Calculated properties

Calculations on BeO (F-43m) (+3% biaxial strain in the (001) plane, other dimensions held) with WC yield an energy difference ΔE with respect to the unstrained lattice of 18.07 meV per atom and a mean in-plane normal stress in the tension-positive convention of 13.12 GPa.